Computed values

We ran r2SCAN meta-GGA on ZnCa3Se4 (space group #221) and found that its mass per unit volume is 4.220 g/cm3, its mean NN distance is 2.911 angstrom, its a-axis lattice constant is 5.822 angstrom and its average distance from the Se site to its 6 nearest neighbors is 2.911 angstrom.
When NbSrO2Te (space group #123) is calculated with DFT-LDA, the mass per unit volume is 6.016 g/cm3, the mean NN distance is 2.373 angstrom, the a-axis lattice constant is 4.129 angstrom, the c lattice constant is 5.506 angstrom and the average distance from the Te site to its 2 nearest neighbors is 2.753 angstrom.
We ran DFT (PBE) on InVCSn (space group #156) and found that its mass per unit volume is 6.107 g/cm3, its mean NN distance is 2.163 angstrom, its a-axis lattice constant is 3.501 angstrom, its c lattice constant is 7.593 angstrom and its average distance from the In site to its 3 nearest neighbors is 2.194 angstrom.
When InAl2As3 (space group P3m1) is calculated with rVV10, the mass per unit volume is 4.676 g/cm3, the mean NN distance is 2.698 angstrom, the a-axis lattice constant is 3.885 angstrom, the c lattice constant is 10.70 angstrom and the average first-shell bond length around the As site is 3.248 angstrom.
We ran r2SCAN meta-GGA on HgCu2SiTe4 (space group #40) and found that its mass per unit volume is 6.393 g/cm3, its mean NN distance is 2.597 angstrom, its a-axis lattice constant is 8.569 angstrom, its b lattice parameter is 8.631 angstrom and its c lattice constant is 12.17 angstrom. When HgCu2SiTe4 (tetragonal, I-42m) is measured, the density is 6.5416 g/cm³ (calculated from X-ray cell).
When La2O3 (space group #60) is calculated with DFT (PBEsol), the mass per unit volume is 6.449 g/cm3, the mean NN distance is 2.369 angstrom, the a-axis lattice constant is 8.840 angstrom, the b lattice parameter is 6.141 angstrom, the c lattice constant is 6.181 angstrom and the average distance from the La site to its 6 nearest neighbors is 2.434 angstrom. As measured, La2O3 (hexagonal, P-3m1) has a density of 6.51 g/cm³ (X-ray).
When NiWZr (space group #74) ((001)-layered antiferromagnetic order) is calculated with DFT (PBE), the mass per unit volume is 11.20 g/cm3 and the mean NN distance is 2.711 angstrom.
We ran DFT (PBE) on HgCd2Se3 (space group #156) and found that its mass per unit volume is 6.112 g/cm3, its mean NN distance is 2.686 angstrom, its a-axis lattice constant is 4.395 angstrom, its c lattice constant is 10.76 angstrom and its average distance from the Se site to its 4 nearest neighbors is 2.691 angstrom.
When double perovskite Sr2AlTaO6 (space group Fm-3m) is calculated with DFT (PBEsol), the mass per unit volume is 6.764 g/cm3, the mean NN distance is 2.084 angstrom, the a-axis lattice constant is 7.778 angstrom and the average distance from the Sr site to its 12 nearest neighbors is 2.750 angstrom. As measured, Sr2AlTaO6 (Fm-3m) has a = 7.791 Å (double perovskite).
We ran r2SCAN meta-GGA on fluorite-type CoSi2 (space group Fm-3m) (-1% biaxial strain in the (001) plane) and found that its mass per unit volume is 5.135 g/cm3, its mean NN distance is 2.295 angstrom, its minimum first-shell coordination distance d_min of Co is 2.295 angstrom, its longest Co–neighbour distance in the first coordination sphere is 2.295 angstrom and its strain perpendicular to the (001) plane is 1.278 %. In the lab, unstrained CoSi2 (cubic, Fm-3m) shows a density of 4.954 g/cm³.
When Hg2Cd2S3Te (space group #156) is calculated with DFT (PBE), the mass per unit volume is 6.094 g/cm3, the mean NN distance is 2.618 angstrom, the a-axis lattice constant is 4.336 angstrom, the c lattice constant is 14.22 angstrom and the average distance from the Hg site to its 4 nearest neighbors is 2.624 angstrom.
We ran PBE+D3(BJ) on VYSe4 (space group #156) (remark: doubtful) and found that its mass per unit volume is 5.557 g/cm3, its mean NN distance is 2.656 angstrom, its a-axis lattice constant is 3.592 angstrom, its c lattice constant is 12.19 angstrom and its average distance from the Y site to its 6 nearest neighbors is 2.779 angstrom.
When hcp Zn (space group P63/mmc) is calculated with PBE+D3(BJ), the mass per unit volume is 7.618 g/cm3, the a-axis lattice constant is 2.629 angstrom and the average distance from the Zn site to its 12 nearest neighbors is 2.726 angstrom. Experimentally, it has a density of 7144 kg/m³, or 7.144 g/cm³ (293 K) and a = 2.66, c = 4.94 Å (hexagonal).
We ran rev-vdW-DF2 on ScBN2 (space group #187) and found that its mass per unit volume is 3.414 g/cm3, its mean NN distance is 1.834 angstrom, its a-axis lattice constant is 3.009 angstrom, its c lattice constant is 15.60 angstrom and its average distance from the Sc site to its 3 nearest neighbors is 1.900 angstrom.
When face-centered cubic Cd is calculated with DFT (PBEsol), the mass per unit volume is 9.030 g/cm3, the mean NN distance is 3.081 angstrom, the a-axis lattice constant is 4.357 angstrom and the average distance from the Cd site to its 12 nearest neighbors is 3.081 angstrom. As measured, Cd (hexagonal, P63/mmc) has a density of 8.65 g/cm³ (298 K).
We ran DFT (PBEsol) on Hf2Si2CGe3 (space group #38) and found that its mass per unit volume is 6.836 g/cm3, its mean NN distance is 2.201 angstrom, its a-axis lattice constant is 3.694 angstrom, its b lattice parameter is 6.656 angstrom, its c lattice constant is 12.71 angstrom and its average first-shell bond length around the Hf site is 2.473 angstrom.